Calculated properties

We ran Boltzmann transport with scattering in proportion to the density of states (r²SCAN's bands fitted to HSE06's, with spin-orbit coupling) on CdSe (P3221) (temperature: 600, bands: hse06, doping: 21) and found that its p-type Seebeck coefficient S (p = 10²¹ cm⁻³, T = 600 K, τ⁻¹ ∝ DOS) is 15 μV/K.
When Cd4ZnS5 (Cmc21) (temperature: 600, bands: hse06, doping: 21) is calculated with Boltzmann transport with scattering in proportion to the density of states (r²SCAN's bands fitted to HSE06's, with spin-orbit coupling), the p-type Seebeck coefficient S (p = 10²¹ cm⁻³, T = 600 K, τ⁻¹ ∝ DOS) is 78 μV/K.
We ran Boltzmann transport with scattering in proportion to the density of states (r²SCAN's bands fitted to HSE06's, with spin-orbit coupling) on cinnabar (HgS) (P3$_{2}$21, #154) and found that its p-type Seebeck coefficient S (p = 10²¹ cm⁻³, T = 600 K, τ⁻¹ ∝ DOS) is 102 μV/K.